When a Br atom (in Br3Si; bonded to Si, and to Hf of the surface; one of 2 alike) of reacted SiBr4 (split into Br3Si (on Hf and O) and Br (on Hf)) on clean m-HfO2(-111) (0.76 nm⁻² coverage) is calculated with r2SCAN+rVV10 (remark: other products may be lower), the bond length d(Br-Si) is 2.23 Å, the Br–Hf(surf) bond length is 3.33 Å and the height h above the top non-H atom of the adsorbate-free slab is 1.9 Å.